| formula | system | functional | remark | result |
|---|---|---|---|---|
| interstitial H in non-crystalline InGaZnO4 | 168-atom sample no. 5 | HSE06 + transition-state theory with r2SCAN prefactors | a learned potential made the glass; the activation energy is too high, to judge by measurements | log D (base 10, D in cm²/s) for the +1 charge state at 100 °C -17.7; log D (base 10, D in cm²/s) for the +1 charge state at 200 °C -14.4; log D (base 10, D in cm²/s) for the +1 charge state at 300 °C -12.3; log D (base 10, D in cm²/s) for the +1 charge state at 400 °C -10.7 |
| α-cristobalite SiO2 (101) with silanol number αOH = 4.9 nm⁻² (single silanols) | Cl atom (bonded to Mo; one of 4 alike) of intact adsorbed MoOCl4, coverage 0.61 per nm² | PBEsol ΔSCF on r2SCAN+rVV10 geometries | not checked against measurements | Cl 2p3/2 binding energy shift relative to Cl bonded to Mo in gas-phase MoOCl4 -1.09 eV |